crystal	space group	method	calculated VBM–CBM gap [eV]	experimental value
Li2Zr2Rh2TlSb	I-42d	hybrid DFT (HSE06)	1.57	-
monoclinic BaC2O5	Cm, No. 8	hybrid DFT (HSE06)	7.10	-
orthorhombic W3BS8	Pmc21, No. 26	hybrid DFT (HSE06)	2.33	-
cubic Mn3Co8Si5	Pm-3m, No. 221	DFT (r2SCAN)	0.00	-
rhombohedral Mg3Cd4SnTe8	R3m, No. 160	r2SCAN+rVV10	0.20	-
ZnBe3Se4	P3m1	DD-r2SCANH with spin-orbit coupling	3.92	-
trigonal YSi9O2	P-3m1, No. 164	hybrid DFT (HSE06)	1.14	-
orthorhombic SnMoO4	Cmmm, No. 65	hybrid DFT (HSE06)	1.05	-
delafossite AgCrO2	R-3m	hybrid DFT (HSE06)	2.99	band gap 1.68 eV
trigonal ZrS2	P-3m1, No. 164	G0W0 with spin-orbit coupling	1.75	band gap 1.7 eV
hexagonal ordered MgTe0.5S0.5	P63/mmc, No. 194	r2SCAN+rVV10	1.20	-
CaGeO3 wollastonite	-	hybrid DFT (HSE06)	5.42	-